SrBi₂O₄ in R-3m, rhombohedral was studied in HSE06+D3, where its E_form equals -1.67 eV atom⁻¹. Ac₃Au₃Sb₄ in I-43d, cubic was studied in DFT-r2SCAN, where its E_form equals -1.07 eV atom⁻¹. Within DFT-r2SCAN, Ga in Fm-3m is found to have an E_form of 0.14 eV atom⁻¹. rubidium ferrite (RbFeO₂) in P2₁2₁2₁, orthorhombic was studied in r²SCAN+U, where its E_form equals -1.78 eV atom⁻¹. Within r²SCAN+U, LaMoO3 in Cmcm is found to have an E_form of -2.87 eV atom⁻¹. Within r²SCAN+U, Ti₃Ta₂V₄WO₂₀ in Cmmm, orthorhombic is found to have an E_form of -2.90 eV atom⁻¹. Within DFT-HSE06, pyrite-type platinum diphosphide is found to have an E_form of -0.85 eV atom⁻¹. Within DFT-HSE06, Ta5Nb3O12 in P1 is found to have an E_form of -2.50 eV atom⁻¹. Within r²SCAN+rVV10, RbK₂TbV₂O₈ in P-3m1, trigonal is found to have an E_form of -2.85 eV atom⁻¹. monoclinic copper germanium sulfide was studied in DFT-r2SCAN, where its E_form equals -0.41 eV atom⁻¹. Experiment gives it a formation enthalpy of -226 kJ/mol (298 K, EMF). Within DFT-r2SCAN, KMo3S3 in P63/m is found to have an E_form of -0.95 eV atom⁻¹. Within HSE06+D3, Ba₃MgCd₅As₆ in P31m, trigonal is found to have an E_form of -0.84 eV atom⁻¹.